Simulation summary

1. CsUF6 (R-3): LDA+U largest spin moment on one atom 0.840 μB
2. Au2InGa2 (P63/mmc), +3% uniaxial strain along [0001]: LAK density of states within about 0.2 eV of the Fermi level 0.291 states/eV per atom
3. CaCuAl₄Ge₂ (R-3m, #166): OFR2 (remark: doubtful: it includes the strain energy of another functional's geometry) energy of formation -0.36 eV per atom
4. Sc₄C₂SbAs (P-6m2, #187): DFT-PBEsol energy of formation -0.85 eV per atom
5. CoNiW₂P₄ (P-3m1, #164), at a pressure of 1.5 GPa: DFT-r2SCAN change in volume -0.678 %
6. Pb3HgS4 (P-43m): DFT-HSE06 calculated band gap 0.67 eV
7. Ti₂Ni₂Au (P4/mbm, #127): HISS calculated band gap 0.00 eV
8. Mg₂HgSnSe₄ (Pmm2, #25): MACE-MPA-0 (machine-learned potential) volume 23.8 Å³ per atom
9. C2H12Ga2N2 (P21/c), at 2 GPa: vdW-DF-cx calculated band gap 4.82 eV
10. W6S3O (Amm2): r²SCAN+rVV10 volume 16.1 Å³ per atom
11. CrSn₁₂ (Im-3, #204): AM05 net moment 0.25 μB per atom
12. Pb₂SnTiO₆ (Fm-3m, #225), under biaxial strain of +2.25% in the (001) plane: DFT-PBEsol hole mass (harmonic mean over directions) 0.467 m_e, energy relative to the unstrained cell 11.56 meV/atom, mean in-plane stress, positive in tension 6.484 GPa
13. Pb4AsSbBr2 (P2/m): vdW-DF2 volume 36.2 Å³ per atom
14. InAlSe2 (P4/mmm): DFT-r2SCAN density 5.425 g/cm³, mean distance to the nearest neighbour 2.838 Å, lattice constant a 4.014 Å, lattice constant c 5.696 Å, mean distance from the Al site to its 6 nearest neighbours 2.841 Å
15. AuInF5 (P4/n): r²SCAN+D3(BJ) (remark: doubtful: differences from other cells or methods may come from unequal k-meshes, smearings or other settings) density of states within about 0.4 eV of the Fermi level 0.176 states/eV per atom
16. Ta₄Ru₂NiAl₉ (P4mm, #99), under biaxial strain of -1.5% in the (001) plane: DFT-HSE06 density of states within about 0.4 eV of the Fermi level 0.477 states/eV per atom, energy relative to the unstrained cell 4.875 meV/atom, mean in-plane stress, positive in tension -3.369 GPa
17. Mn₃Ni (P-4m2, #115): DFT-PBEsol net moment 0.00 μB per atom
18. Cr₃NbV₂N₆ (P3m1, #156): TASK (remark: doubtful) density of states within about 0.4 eV of the Fermi level 0.482 states/eV per atom, spin polarisation near the Fermi level 14.16 %, largest spin moment on one atom 2.963 μB
19. CsKPb2As2 (P3m1): DFT-PBEsol hole mass (harmonic mean over directions) 0.388 m_e, shear modulus (Hill average) 12.77 GPa, Young's modulus (Hill average) 32.30 GPa, elastic constant C11 43.29 GPa, elastic constant C12 16.88 GPa
20. FeV₂TeS₅ (Cm, #8): DFT-r2SCAN density of states within about 0.2 eV of the Fermi level 0.275 states/eV per atom, largest spin moment on one atom 2.674 μB
21. Cd₂Si (Fm-3m, #225): TM volume 21.3 Å³ per atom
22. BaCdAsF (P4/nmm, #129), ε_[001] = -1.5%, uniaxial: DFT-PBEsol mean transverse strain 0.411 %
23. PbZn3Se2Te2 (Pmm2): PET-OMat-S+D3(BJ) (machine-learned potential) (remark: without LO-TO splitting) top optical phonon 203 cm⁻¹
24. CuGaSnSe₄ (I-4, #82), under biaxial strain of +2% in the (001) plane: DFT (LDA) calculated band gap 0.45 eV [observed: unstrained CuGaSnSe4 (tetragonal): band gap = 1.42 eV]
25. MgCd3S2Se2 (R3m), +3% biaxial strain in the (0001) plane, other dimensions held: DFT-r2SCAN energy relative to the unstrained cell 18.24 meV/atom, mean in-plane stress, positive in tension 4.596 GPa
26. Ni₅Cu₇ (Cmmm, #65): EAM (force field) shear modulus (Hill average) 69.80 GPa, Young's modulus (Hill average) 178.1 GPa, Poisson's ratio (Hill average) 0.276, longitudinal speed of sound in a polycrystal 5.022 km/s, transverse speed of sound in a polycrystal 2.795 km/s, elastic Debye temperature 411.3 K
27. CsH (cesium hydride) (Pm-3m, #221), under biaxial strain of +3% in the (111) plane: DFT (LDA) calculated band gap 2.33 eV [observed: CsH (Fm-3m): band gap = 4.4 eV (at zero pressure)]
28. Mg2Y2Pt3 (R-3m): DFT-r2SCAN density of states within about 0.2 eV of the Fermi level 0.466 states/eV per atom
29. ScMn₃Ag₁₂ (P4/mmm, #123): MACE-MPA-0 (machine-learned potential) (remark: not the ground state) volume 17.8 Å³ per atom
30. Cu₂ZnGeTe₄ (I-4, #82), ε_[001] = +1.5%, uniaxial: vdW-DF energy relative to the unstrained cell 0.685 meV/atom, uniaxial stress, positive in tension 0.475 GPa
31. Cs₂SeI₆ (Fm-3m, #225): optB88-vdW bulk modulus 14 GPa
32. In₃Sc₂P₅ (R-3m, #166): DFT-HSE06 (remark: doubtful: it includes the strain energy of another functional's geometry) energy of formation -0.59 eV per atom